According to mBEEF, the (110) face of potassium strontium rhodium hydride (KSrRhH₆) (space group No. 216) (8.1-Å-thick slab) has a calculated lowest direct bandgap of 3.561 eV.
At the LDA level, a freestanding sheet of Zr₂S₃Se (space group No. 31) (1L) shows a calculated lowest direct bandgap of 0.800 eV.
At the HSE12s level, the (010) surface of CdSnGe2O6 (space group C2/c) (10.0 Å film) shows a calculated lowest direct bandgap of 2.528 eV.
According to HSE06, Sc2Te3 (space group Immm) has a calculated lowest direct bandgap of 1.310 eV.
At the N12-SX level, the Cu₂Ca₂PAs(112̄0) surface (space group No. 187) (6.1-Å-thick slab) shows a calculated lowest direct bandgap of 1.195 eV.
According to HSE06+D3, RhSbSe₄ (space group No. 12) has a calculated lowest direct bandgap of 1.179 eV.
At the EV93 level, AuGaS2 (space group Cc) shows a calculated lowest direct bandgap of 2.150 eV.
At the HSE06 level, the YSeO₃F(001) surface (space group No. 14) (10.6-Å-thick slab) shows a calculated lowest direct bandgap of 5.479 eV.
At the PBEsol level, the (11-20) surface of SnGe3 (space group R3m) (8.3 Å film, hydrogen-capped) shows a calculated lowest direct bandgap of 0.943 eV.
According to HSE06, the BiSn₂SbSe₅(010) surface (space group No. 8) (5.8-Å-thick slab) has a calculated lowest direct bandgap of 1.642 eV.
According to HSE03, the Ag₃PTe₄(100) surface (space group No. 31) (4.3-Å-thick slab) has a calculated lowest direct bandgap of 1.018 eV.
According to LDA, the (112̄0) face of cesium scandium sulfide (CsScS₂) (space group No. 160) (13.4-Å-thick slab) has a calculated lowest direct bandgap of 1.687 eV.
According to HSE06, the (100) face of calcium zinc oxide (Ca₂ZnO₃) (space group No. 71) (9.7-Å-thick slab) has a calculated lowest direct bandgap of 2.996 eV.
At the HLE17 level, potassium chloride (KCl₂) (space group No. 12) shows a calculated lowest direct bandgap of 3.130 eV.
According to HISS, the (112̄0) face of yttrium palladium arsenide (Y₂PdAs₂) (space group No. 186) (8.5-Å-thick slab) has a calculated lowest direct bandgap of 0.791 eV.
According to LDA, a freestanding sheet of platinum diselenide (space group No. 166) (3 monolayers) has a calculated lowest direct bandgap of 0.986 eV.
At the HSE06+D3 level, a sheet of InRhF6 (space group C2/m) (3 layers) shows a calculated lowest direct bandgap of 3.995 eV.
At the HSE06 level, Ag2HgGeSe3Te (space group Cm) shows a calculated lowest direct bandgap of 0.379 eV.
At the PBEsol level, the (001) surface of Cs2MoO2S2 (space group C2/c) (13.1 Å film) shows a calculated lowest direct bandgap of 2.445 eV.
At the HSE06 level, the Ga₃In₂As₂Sb₃(100) surface (space group No. 44) (4.3-Å-thick slab) shows a calculated lowest direct bandgap of 1.200 eV.
At the r2SCAN level, K2AgAuS2 (space group C2/m) shows a calculated lowest direct bandgap of 2.779 eV.
According to HSE06, the (100) face of magnesium cadmium mercury telluride (Mg₂Cd₂HgTe₅) (space group No. 44) (4.6-Å-thick slab) has a calculated lowest direct bandgap of 2.887 eV.
According to WC, Y₂Se₂Te (space group No. 71) has a calculated lowest direct bandgap of 1.759 eV.
At the HSE06 level, the (100) face of barium calcium germanide (BaCaGe) (space group No. 62) (17.0-Å-thick slab) (remark: doubtful: the gap is so narrow that the bands may be crossed or inverted) shows a calculated lowest direct bandgap of 0.185 eV.
At the SG4 level, the Ag₂GeS₂Te(100) surface (space group No. 44) (8.3-Å-thick slab) shows a calculated lowest direct bandgap of 1.213 eV.
As measured, LuVO4 (I41/amd) has a band gap of 3.8 eV (single crystal). According to HSE12s, scheelite-type LuVO4 (space group I41/a) has a calculated lowest direct bandgap of 4.646 eV.
According to sX-LDA, Rb₂HOCl (space group No. 11) has a calculated lowest direct bandgap of 4.736 eV.
According to PBEsol, the (100) surface of Ca2MgSe3 (space group Immm) (8.1 Å film) has a calculated lowest direct bandgap of 1.396 eV.
According to HSE06, the (100) surface of In3AsSSe2 (space group Pmn21) (4.1 Å film) has a calculated lowest direct bandgap of 2.837 eV.
According to N12, the (11-20) surface of MgPbS2 (space group R-3m) (9.7 Å film) has a calculated lowest direct bandgap of 0.868 eV.
According to HISS, Al₃GaN₂P₂ (space group No. 156) has a calculated lowest direct bandgap of 0.471 eV and a hole conductivity effective mass (directional harmonic mean) of 0.405 m_e.
According to HISS, the (112̄0) face of cesium mercury indium chloride (CsHgInCl₆) (space group No. 149) (13.5-Å-thick slab) has a calculated lowest direct bandgap of 4.947 eV.